Simulation summary

DFT-r2SCAN predicts that MgCoAl₄ [Pmma] has a mean ε2 over 800–2500 nm (interband only, no Drude term) of 34. DFT-r2SCAN gives Sc6As3TeS2 [C2/m] a mean ε2 over 800–2500 nm (interband only, no Drude term) of 5.0. DFT-r2SCAN predicts that BaZn2GaP [I4mm] has a mean ε2 over 800–2500 nm (interband only, no Drude term) of 18. DFT-r2SCAN gives La2IrGe3 [Pmm2] a mean ε2 over 800–2500 nm (interband only, no Drude term) of 31. DFT-r2SCAN predicts that HfPt5Zn2 [I4/mmm] has a mean ε2 over 800–2500 nm (interband only, no Drude term) of 25. DFT-r2SCAN gives Hf₃Zn₂Ga₂ [Immm] a mean ε2 over 800–2500 nm (interband only, no Drude term) of 24. DFT-r2SCAN gives CaMgGa₃ [I4̄m2] a mean ε2 over 800–2500 nm (interband only, no Drude term) of 21. DFT-r2SCAN predicts that Sr₃Al₂Si₄ [C2/m] has a mean ε2 over 800–2500 nm (interband only, no Drude term) of 21. r2SCAN+rVV10 predicts that La₂GaSb₄ [P4̄m2] has a mean ε2 over 800–2500 nm (interband only, no Drude term) of 16. DFT-r2SCAN predicts that Ti₄NbAl₃ [P4/mmm] has a mean ε2 over 800–2500 nm (interband only, no Drude term) of 41. DFT-r2SCAN gives MnCo2 [P-3m1] a mean ε2 over 800–2500 nm (interband only, no Drude term) of 26. DFT-r2SCAN gives LiRuO2 [Pnnm] a mean ε2 over 800–2500 nm (interband only, no Drude term) of 12. DFT-r2SCAN predicts that La2Pd6As [C2/m] has a mean ε2 over 800–2500 nm (interband only, no Drude term) of 30. DFT-r2SCAN gives MoIrPt₂ [Pmm2] a mean ε2 over 800–2500 nm (interband only, no Drude term) of 56. DFT-r2SCAN gives Ba₆MgAg₅ [Cmmm] a mean ε2 over 800–2500 nm (interband only, no Drude term) of 8.2. DFT-r2SCAN predicts that Mg₅Sb₄ [Cmce] has a mean ε2 over 800–2500 nm (interband only, no Drude term) of 13.